With DFT-r2SCAN, we obtain for the Ge_Ga-N_O associate in monoclinic gallia (charge 0, at a 4-fold site of Ga and a 4-fold site of O, Cs symmetry, local vibrational mode: the only one, mainly a stretch of Ge-N) (remark: its lab check passed, but had no case like this) a harmonic vibrational frequency of 870 cm^-1 and a localised-mode wavenumber in the harmonic approximation for ¹⁵N rather than ¹⁴N on the defect's N site of 848 cm^-1.
With DFT-r2SCAN, we obtain for (100) cleavage with H occupying interstitial sites on the fracture plane in copper [Fm-3m] (Γ_H = 3.92 nm⁻² (1 per 4 primitive 2D cells), cell charge q = 0, cut between atomic planes spaced by 1.79 Å, post-cleavage state with H on the geometry-optimized surface) a q_Bader(H) of -0.30 e, a closest H-Cu contact of 1.857 Å and a z(H) − z(topmost host atom) of 0.57 Å.
Calculations on a C atom (in C2H3O; bonded to 3 H and C) of reacted acetic acid (split into C2H3O (on O and Pt) and OH (on Pt)) on O-covered Pt(111) (0.25 ML, fcc sites, 2×2) (adsorbate coverage of 0.94 per nm²) with r2SCAN ΔSCF on r2SCAN+rVV10 geometries (remark: not checked against measurements; other products may be lower) yield a vacuum-referenced C 1s binding-energy shift (work function of the adsorbate-free surface added) vs. gas-phase AcOH (C bonded to 3 H and C) of -1.36 eV, an initial-state component of the C 1s binding-energy shift with respect to C bonded to 3 H and another C in the free AcOH molecule (vacuum-referenced by adding the adsorbate-free surface's work function) of 0.60 eV and a screening contribution to the C 1s binding energy shift with respect to C bound to 3 H and C in gaseous AcOH (adsorbate-free surface work function added) of -1.96 eV.
With DFT-PBEsol, we obtain for diffusion of the pair of substitutional Ti and a vacancy on Rh sites in bulk CsCl-type RhAl (remark: not checked against measurements; not relaxed in its magnetic state) a diffusion barrier of 3.80 eV.
Calculations on interstitial Ni in 3C-SiC [F-43m] (charge +1, 1 unpaired electron, no free-carrier scattering) with PBEsol (partly with r2SCAN force constants) + T-matrix and Boltzmann transport (remark: the same calculation in r2SCAN missed its lab check on dopants that give free carriers; the defect's scattering is probably a little low; leaves out scattering by the defect's spin or reorientation; may not be converged in the phonon mesh; sensitive to a small gap between the defect's levels) yield a concentration of defects at which the phonon thermal conductivity at 300 K falls by 10% of 2.4e+18 cm^-3 and a concentration of defects at which the phonon thermal conductivity at 300 K falls by 50% of 5.2e+19 cm^-3.
With PBEsol on rescaled r2SCAN geometries, we obtain for a pair of nitrogen interstitials in metallic rhodium [Fm-3m] (supercell: 108 sites, separation: 4.66 Å, shared host neighbors: none, Rh neighbors of each N: 6) (remark: not checked against measurements) a binding energy (positive for attraction) of -0.021 eV.
With r2SCAN+rVV10, we obtain for antipolar orthorhombic (Pbca) Hf0.5Zr0.5O2 with Ba on 6.25% of the cation sites and compensating vacancies on 3.12% of the O sites (clamped to the polar phase's (001) plane at -2% biaxial strain, in its own lowest orientation, one quasi-random Hf15Zr15Ba2O62 cell) (remark: not checked against measurements) a min(a_pc, b_pc, c_pc) of 4.934 Å, a pseudocubic lattice parameter b_pc, with a_pc ≤ b_pc ≤ c_pc of 5.191 Å and a longest edge of the pseudocubic cell of 5.296 Å.
With r2SCAN with HSE06 band edges, we obtain for a Cd_Al center in ordered In0.25Al0.75P [P-43m] (ordered structure, atoms exchanged with the bulk elements) (remark: not checked against measurements) an E_form (E_F at midgap) of 1.54 eV and a q minimizing the formation energy E_f(q) at E_F = E_g/2 above the VBM of -1 e.
Calculations on scission of surface-bound SiF3CH3 into surface-bound CH3 and SiF3 on the Co/Si termination of CoSi2(110) with harmonic transition-state theory on optB88-vdW//rev-vdW-DF2 (remark: the same calculation in rev-vdW-DF2 missed its lab check on barriers; DFT didn't follow the whole path) yield a decadic logarithm of the forward rate coefficient in s⁻¹ at 200 °C of 0.2, a decadic logarithm of the forward rate coefficient in s⁻¹ at 300 °C of 2.2, a decadic logarithm of the forward rate coefficient in s⁻¹ at 400 °C of 3.5, a 300 °C reverse rate constant per site at unit coverages, log10(k/s⁻¹) of 0.8 and a log10 of the fraction of gas-phase collisions with the surface that lead to reaction at 300 °C of -10.2.
Calculations on La on Al's site next to La on Al's site in α-Al2O3 [R-3c] (charge +1, spin 1/2, about C1 symmetry, nucleus: Al with 6 O at 1.81 to 1.97 Å, 1.97 Å from the atom with the most spin) with DD-PBE0 on HSE06 geometries yield a net unpaired spin inside the atomic Voronoi polyhedron of 0.004 electrons.
Calculations on F at a vacancy trap on the V sublattice of vanadium monocarbide [Fm-3m] (F with 5 V and 10 C neighbors, host C shifted to off-lattice positions) with DFT-r2SCAN (remark: not checked against measurements; run without spin, though r2SCAN would give the crystal moments; the lone vacancy reconstructs, with host C displaced off the lattice sites) yield an E_b of interstitial F to the vacancy (no ZPE, E_b > 0 for attraction) of 3.47 eV and an E_bind(F_i–vacancy) incl. ZPE (attraction positive) of 3.47 eV.
With DFT-r2SCAN, we obtain for Hf on Si's site next to a vacancy of Si in α-quartz SiO2 [P3221] (in its lowest form at each charge) (remark: depends on the cell's size; not checked against measurements) a lowest principal elastic dipole moment at charge 0 (positive sign: defect expands the lattice) of -6.7 eV, a second-largest principal component of the elastic dipole tensor for charge state 0 (positive if the defect expands the lattice) of 3.5 eV and a largest principal value of the elastic dipole tensor in charge state 0 (positive for lattice expansion) of 4.5 eV.
Calculations on a free-standing (100) film of 8 cation layers cut from tetragonal (P42/nmc) Hf0.5Zr0.5O2 (indexed on a 3.6 × 3.6 × 5.2 Å cell, Hf and Zr in alternate planes, with 3 HF taken up on each face per 37 Å² cell) with r2SCAN+rVV10 (remark: not checked against measurements; it may have no barrier to the lower form; sensitive to the arrangement of H; only metastable) yield a cation layer 7–8 spacing change vs. bulk (layer 1 on the higher-E_vac side) of -6.8 %.
With RPBE, we obtain for diffusion of the interstitial C along the Σ9 (221)[1-10] symmetric tilt grain boundary in CsCl-type NiAl (remark: not checked against measurements) a [1-10] migration barrier of 0.60 eV, a [11-4] migration barrier of 0.88 eV, a minimum migration barrier over directions, relative to the bulk value of 0.19 eV and a migration barrier in the easiest direction minus the bulk's, plus the segregation energy of -0.78 eV.
With r2SCAN+rVV10, we obtain for a lone Rh adatom at a square-microfaceted A step on Hf(0001) (remark: this method missed its lab check on barriers; the slab's magnetism may be an artefact) an E_d on the upper terrace (hop mechanism) of 0.361 eV, a hop barrier for an adatom attached at the step's foot, moving along the step of 0.812 eV, an activation energy for hopping down over the step edge, starting at the upper edge of 0.900 eV, a Schwoebel barrier for hopping over the step edge (descent saddle less terrace saddle) of 0.371 eV, a push-out barrier for step descent, from the upper edge of 0.823 eV and a saddle-point energy for step descent by exchange relative to the terrace-diffusion saddle point of 0.294 eV.
Calculations on nitrogen incorporated in place of oxygen in an amorphous In-Ga-O network (In-to-Ga ratio of 1 to 5) (O position with first-shell Ga at 1.86, 1.89 Å and In at 2.08 Å in the undefected host, E_F at the CB minimum, (1/2)N2 and (1/2)O2 as energy references) with DFT-r2SCAN (remark: a learned potential made the glass; not checked against measurements, and a related check on crystals missed; one site in one model) yield a ΔE_f (charge -1) of 3.80 eV.
With DFT-PBEsol, we obtain for the band of the twist of NH2 bonded to two Hf (mixed with the wag of NH2 bonded to two Hf; 3 modes per cell) at the reacting site before the step N-H* + HfCl4 → N-HfCl3* + HCl on aminated monoclinic HfO2(001) bearing 3.8 μ-NH2 and 3.8 μ-OH per nm² (1.1 nm² surface cell) (remark: such values missed their lab check in r2SCAN+rVV10) an ω_harm (intensity-weighted mean) of 667 cm^-1.
Calculations on P on Ge's site next to a vacancy of Ge in alpha-quartz GeO2 [P3121] (charge -1, C1 symmetry, atom: the defect's O, with 1 O and 1 Ge as neighbours) with DFT-r2SCAN (remark: further local modes may be missing) yield an O–O–Ge bond angle of 109 deg.
With ωB97M-V/SMD//B3LYP-D4, we obtain for the intermediate in the aqueous cleavage of the Sn-O bond of Sn(CH3)2(OH)-OSn(OH)2CH3 (a cluster model of a tin-oxo resist) by F⁻ (3 further explicit waters, etchant at 1 mol/L, a path on which the metal first binds the new group; at this point: with the bond whole and a new group other than water on the metal) a Wiberg index of the scissile Sn–O bond to the leaving group of 0.32, an intrinsic atomic orbital partial charge on the central tin atom of 1.77 e, a charge of the departing O atom in the intrinsic atomic orbital basis of -0.90 e and a Sn–F Wiberg index for the newly created bond of 0.38.
With DFT-r2SCAN, we obtain for Pca2₁ Hf0.5Zr0.5O2 with 6.25% Mg on cation sites, compensated by vacancies on 3.12% of O sites (biaxially strained (+2%) (111) film, single Hf15Zr15Mg2O62 SQS, coherent polarization reversal by exchange of the polar and nonpolar spacer layers) (remark: not checked against measurements) a ΔE_sw (switching barrier) of 38.4 meV per formula unit, a ΔE(reversed − initial), same dopant site occupancy of 27.9 meV per formula unit and a P_s along c (ΔP/2) of 39.0 μC/cm².
With RPBE//rev-vdW-DF2, we obtain for HCN* → CN* + H* on the Al-terminated Ni2Al3(10-11) surface a forward barrier E_a,fwd, referenced to the adsorbed reactant of 1.42 eV and a transition-state energy relative to the gas-phase reactant of -0.32 eV.
With r2SCAN+rVV10, we obtain for the reaction O-Zr(NMe2)3* + OH → O-Zr(NMe2)2(OH)* + NMe2 (ligand's substitution by a radical; following O-H* + Zr(NMe2)4 → O-Zr(NMe2)3* + HNMe2; the grafted Zr is bonded to two O of the surface) on hydroxylated monoclinic ZrO2(-111), with 4.5 bridging OH per nm² (1.33 nm² cell) a Zr-O bond length of the newly formed bond in the product of 2.12 Å.
With PBEsol ΔSCF on r2SCAN geometries, we obtain for the B_N-O_N associate in h-boron nitride (at the measured lattice, charge -1, atom: N with 3 B at 1.42 to 1.53 Å, 2.8 Å from the defect) (remark: such values missed their lab check) a change in nitrogen 1s binding energy from its perfect-crystal value of -1.73 eV.
With r2SCAN+rVV10//rev-vdW-DF2, we obtain for cyclo[C(CHCH3)CHCHCHCH] on Ni/Si-terminated NiSi(010) (b < a < c) (remark: the same calculation in rev-vdW-DF2 missed its lab check) an adsorption energy (negative values indicate binding) of -3.67 eV and an energy of formation from CH4(g) and H2(g) of 5.67 eV.